A P atom (bonded to 4 In at 2.60 to 2.69 Å; 2.6 Å from the defect's centre; 1.6 Å into the InP from the interface) at an In dangling bond (backed by two P and one O) (charge +1; 0.6 Å into the InP from the interface) in a stack of Al₂O₃ film on the In-terminated InP(001) substrate was studied in r²SCAN ΔSCF on HSE06 geometries (remark: atoms' shifts narrowly missed their lab check; one small model of the interface; the defect has rebonded away from its first site), where its core-level P 2p binding-energy shift (relative to the same atom without the defect) equals 0.66 eV.

Hydrogen in an interstitial position neighboring phosphorus on the indium site in zinc-blende InP [F4̄3m] (charge +1, atom: P with 3 P at 2.26 Å, part of the defect) was studied in r²SCAN ΔSCF (remark: such values missed their lab check, which had only other elements; one k-point can split like atoms by about 0.3 eV), where its core-level P 2p binding-energy shift (relative to the perfect crystal) equals 2.13 eV, its initial-state part of the P 2p shift (relative to the perfect crystal) equals 1.86 eV and its final-state (screening) part of the P 2p shift (relative to the perfect crystal) equals 0.27 eV.

Substitutional magnesium on the gallium site in zinc-blende GaP (charge -1, atom: P with 3 Ga at 2.32 to 2.33 Å and 1 Mg at 2.46 Å, 2.5 Å from the defect) was studied in HSE06 ΔSCF on r²SCAN geometries (remark: such values missed their lab check, which had only other elements; one k-point can split like atoms by about 0.3 eV), where its core-level P 2p binding-energy shift (relative to the perfect crystal) equals -0.83 eV.